Crystal; Symmetry; System; Method; Remark; Result; measured
Cs₂CaCl₄; I4/mmm; -; r2SCAN+rVV10; -; "mean surface energy of the equilibrium shape 0.22 J/m²; share of the equilibrium shape on its main form of face 46 %; flatness of the equilibrium shape 1.612; elongation of the equilibrium shape 1; formation energy of a 5 nm particle -2.515 eV per atom"; -
Ruddlesden-Popper Ba₂ZrO₄(001) surface; -; -; r2SCAN; -; "semilocal electron affinity 0.34 eV; semilocal ionisation energy 3.95 eV"; -
MgZrN₂; I4₁/amd; -; HSE06; -; calculated band gap 1.59 eV; -
NaLiCdO₂; C2/m; -; r2SCAN; -; "density 5.00 g/cm³; energy above competing phases 37 meV/atom; cohesive energy 3.37 eV/atom"; -
SiTeS; P21/c; -; r2SCAN+rVV10; -; "density 3.57 g/cm³; energy above competing phases 29 meV/atom; cohesive energy 3.85 eV/atom"; -
Mg₂Pb₂As₃P; C2; -; r2SCAN+rVV10; -; energy of the cheapest swap of two unlike atoms 0.51 eV; -
Sc₁₂C₅N; C2/m; -; r2SCAN; the magnetic order is undecided; net moment 0.03 μB/atom; -
GeSeS; P2₁/c; -; HSE06; -; calculated band gap 2.85 eV; -
Ba₈Zn₁₅GeO₂₄; Fmm2; -; r2SCANh; -; calculated band gap 1.91 eV; -
Zr₂TiC₂; C2/m; -; r2SCAN; -; energy of formation -0.82 eV/atom; -
Ga₄SnO₈; C2/m; Al at an interstitial site (Alᵢ); r2SCAN, against HSE06's band edges; -; defect's deepest level, from the nearer band edge 1.98 eV; -
rhombohedral GeSe; R3m; -; r2SCAN+rVV10; -; net moment 0.00 μB/atom; -
Ba₂InO₃Br; P4/nmm; -; r2SCAN; -; "density 6.06 g/cm³; energy above competing phases -23 meV/atom; cohesive energy 4.81 eV/atom"; -
HP-clinoenstatite magnesium metasilicate; -; -; r2SCAN+U; -; "shear modulus 84 GPa; Young's modulus 205 GPa"; "MgSiO3 (bridgmanite, Pnma): shear modulus = 184.2 GPa; MgSiO3 (phase not stated): Young's modulus = 90 GPa (ceramic)"
Ta₆W₃Re; P2₁/m; -; r2SCAN; -; "density 17.94 g/cm³; energy above competing phases 23 meV/atom; cohesive energy 8.08 eV/atom; states at Fermi level 0.74 per eV per atom"; -
ErCuSb2; P4/nmm; -; r2SCAN+rVV10; -; energy of formation -0.68 eV/atom; -
L12 Pt₃Cd(110) surface; -; -; r2SCAN; -; work function 4.85 eV; -
Ti₅In₂Al; I4/mcm; -; r2SCAN+rVV10; -; volume 18.0 Å³/atom; -
HfMoC₂; R3m; N at an interstitial site (Nᵢ); r2SCAN; -; "binding energy of one added N atom -1.95 eV; volume that one added N atom takes up 10.5 Å³; change of the cell's net moment with one N atom added 0.00 μB"; -
Pd₅Sn₂(112) surface; P4/mmm; -; RPBE; -; "adsorption energy of H by RPBE -0.44 eV; adsorption energy of OH by RPBE 0.49 eV; adsorption energy of H less that of OH by RPBE -0.92 eV"; -
Cu₂ZnSiSe₂S₂; P1; -; r2SCAN+rVV10; -; net moment 0.00 μB/atom; -
La₃YO₆; Ia-3; -; r2SCAN; -; bulk modulus 123 GPa; -
TiTaGe; P4/nmm; -; r2SCAN; -; net moment 0.00 μB/atom; -
CaAuIn; Pnma; -; r2SCAN+rVV10; -; "shear modulus 25 GPa; Young's modulus 68 GPa"; -
CdIn₂SnAs₄; I-42m; -; HSE06+D3; -; calculated band gap 0.51 eV; -
MnCo; P4/mmm; -; r2SCAN; the magnetic order is undecided; "largest atomic moment 3.66 μB; magnetisation 0.46 T; size of the spin polarisation at Fermi level 87 %"; -
ordered Hf₀.₇₅Ti₀.₂₅O₂; I-42m; Y at the Hf position (Y_Hf); the study of a defect (r2SCAN, along one configuration coordinate); -; "width of the defect's emission band at half its height, at 300 K 0.66 eV; defect's Huang-Rhys factor 25.4"; -
BiScSe3; P21/m; -; r2SCAN+rVV10; -; volume 27.4 Å³/atom; -
Sr2NbN3; C2/c; -; HSE06; -; "calculated least direct gap 3.41 eV; calculated band gap with spin-orbit coupling 3.36 eV"; -
Cu₈Si; I4/mmm; Cl at an interstitial site (Clᵢ); r2SCAN; with the framework broken; binding energy of one added Cl atom -3.53 eV; -
LaCu₃Ga₄O₁₂; Im-3; -; r2SCAN; -; "density 6.70 g/cm³; energy above competing phases 17 meV/atom; cohesive energy 4.81 eV/atom"; -
Y3Pd; Pnma; -; r2SCAN; -; "density 5.48 g/cm³; energy above competing phases -12 meV/atom; cohesive energy 4.60 eV/atom; states at Fermi level 0.92 per eV per atom"; -